First-principles data

r²SCAN molecular dynamics gives one impact of a neutral 5 eV H atom on bare Si(100) p(2x2) slab with tilted dimers (incidence: normal, aim offset: 0.1 Å from the highest Si, impact parameters: 0.10 Å (Si, top) and 1.82 Å (Si, 1.4 Å below top), slab: 0 K, depth origin: highest host atom (negative = above)) (remark: one trajectory, not a mean) a kinetic energy (KE) of the bombarding particle after 10.5 fs of 5.77 eV, a kinetic energy (KE) of the bombarding particle after 12.5 fs of 4.42 eV and a kinetic energy (KE) of the bombarding particle after 14.7 fs of 4.10 eV.